Relaxed structures from a DFT study of Se on Ir's site at the intrinsic stacking fault on (111) in Ir (Fm-3m)

They can include metastable forms and reference structures, such as a clean host or a free molecule. Learned potentials proposed many of the starting structures, and made any amorphous part.

A guest at one site (Ir131Se), relaxed in r2SCAN:
132
Lattice="8.1569 -4.7094 0 0 9.4187 0 0 0 24.4309" pbc="T T T"
Se 0 0 0.213
Ir 5.444 -3.143 2.205
Ir 4.082 -0.786 2.223
Ir 6.796 -0.781 2.223
Ir 2.713 1.566 2.205
Ir 5.435 1.567 2.223
Ir 1.36 3.928 2.223
Ir 4.075 3.923 2.223
Ir 0 6.286 2.205
Ir 2.722 6.276 2.223
Ir 1.386 -0.8 2.251
Ir 0 1.6 2.251
Ir 6.771 3.909 2.251
Ir 6.794 -3.923 4.447
Ir 5.441 -1.57 4.438
Ir 1.363 0.787 4.447
Ir 4.077 0.783 4.438
Ir 6.796 0.787 4.438
Ir 2.716 3.139 4.438
Ir 1.36 5.497 4.438
Ir 4.08 5.492 4.438
Ir 0 7.845 4.447
Ir 2.731 -1.576 4.461
Ir 5.426 3.133 4.461
Ir 0 3.153 4.461
Ir 4.079 -2.355 6.663
Ir 6.797 -2.355 6.667
Ir 0 0 6.665
Ir 2.718 0 6.667
Ir 5.438 0 6.666
Ir 1.359 2.354 6.667
Ir 4.078 2.355 6.663
Ir 6.798 2.355 6.667
Ir 0 4.709 6.663
Ir 2.719 4.709 6.666
Ir 5.438 4.71 6.667
Ir 1.359 7.064 6.667
Ir 5.437 -3.139 8.876
Ir 1.359 -0.785 8.879
Ir 4.079 -0.786 8.879
Ir 6.798 -0.784 8.879
Ir 0 1.57 8.879
Ir 2.72 1.57 8.876
Ir 5.437 1.569 8.879
Ir 1.359 3.925 8.879
Ir 4.078 3.924 8.879
Ir 6.798 3.925 8.879
Ir 0 6.278 8.876
Ir 2.72 6.279 8.879
Ir 6.798 -3.925 11.089
Ir 2.718 -1.57 11.091
Ir 5.438 -1.57 11.09
Ir 1.358 0.784 11.089
Ir 4.078 0.785 11.09
Ir 6.797 0.785 11.09
Ir 0 3.139 11.091
Ir 2.719 3.14 11.09
Ir 5.438 3.14 11.091
Ir 1.36 5.494 11.09
Ir 4.079 5.494 11.09
Ir 0 7.85 11.089
Ir 5.438 -3.14 13.333
Ir 1.359 -0.784 13.332
Ir 4.078 -0.785 13.335
Ir 6.797 -0.785 13.335
Ir 0 1.569 13.332
Ir 2.718 1.569 13.333
Ir 5.438 1.57 13.335
Ir 1.36 3.924 13.335
Ir 4.079 3.925 13.335
Ir 6.798 3.925 13.332
Ir 0 6.28 13.333
Ir 2.719 6.279 13.335
Ir 6.798 -3.925 15.543
Ir 2.72 -1.57 15.548
Ir 5.436 -1.569 15.544
Ir 1.359 0.785 15.543
Ir 4.08 0.786 15.544
Ir 6.798 0.783 15.544
Ir 0 3.141 15.548
Ir 2.721 3.14 15.544
Ir 5.437 3.139 15.548
Ir 1.359 5.493 15.544
Ir 4.077 5.495 15.544
Ir 0 7.849 15.543
Ir 4.082 -2.357 17.766
Ir 6.798 -2.355 17.753
Ir 0 0 17.76
Ir 2.718 0 17.753
Ir 5.438 0 17.758
Ir 1.359 2.354 17.753
Ir 4.075 2.353 17.766
Ir 6.798 2.355 17.753
Ir 0 4.713 17.766
Ir 2.719 4.709 17.758
Ir 5.439 4.709 17.753
Ir 1.359 7.065 17.753
Ir 5.428 -3.134 19.966
Ir 1.36 -0.785 19.978
Ir 4.077 -0.782 19.984
Ir 6.796 -0.788 19.984
Ir 0 1.571 19.978
Ir 2.729 1.575 19.966
Ir 5.441 1.57 19.984
Ir 1.361 3.921 19.984
Ir 4.08 3.927 19.984
Ir 6.797 3.924 19.978
Ir 0 6.268 19.966
Ir 2.715 6.279 19.984
Ir 6.786 -3.918 22.167
Ir 2.7 -1.559 22.211
Ir 5.436 -1.569 22.2
Ir 1.371 0.792 22.167
Ir 4.08 0.786 22.2
Ir 6.798 0.783 22.2
Ir 0 3.117 22.211
Ir 2.721 3.14 22.2
Ir 5.457 3.151 22.211
Ir 1.359 5.493 22.2
Ir 4.077 5.495 22.2
Ir 0 7.835 22.167
Ir 4.075 -2.353 24.424
Ir 6.78 -2.335 24.416
Ir 2.745 0.005 24.416
Ir 5.438 0 24.427
Ir 6.789 2.329 24.416
Ir 1.377 2.375 24.416
Ir 4.082 2.357 24.424
Ir 0 4.705 24.424
Ir 2.719 4.709 24.427
Ir 5.412 4.714 24.416
Ir 1.368 7.039 24.416
